DFT results

At the LAK on r2SCAN geometries level, an In atom (bonded to 6 O at 2.08 to 2.32 Å) in amorphous InGaZnO4 (cooled at 3 K/ps) (defect-free, quenched sample 2) (remark: such values missed their lab check, which had only other elements; a learned potential made the glass) shows a ¹¹⁵In NQCC (C_Q) of 183 MHz.